First-principles data

a free-standing (001) film of 6 cation layers cut from monoclinic (P21/c) ZrO2, 2×1 cell, bare, doped with 2 Dy for Zr and 1 O vacancy per 54 Å² cell, dopants in the outermost cation layer / PBEsol on r2SCAN+rVV10 geometries (remark: the same calculation in r2SCAN+rVV10 missed its lab check; includes the doped film's leaving its phase with the dopants in the middle) / segregation energy of Dy from the film's middle, negative if favorable -0.187 eV per Dy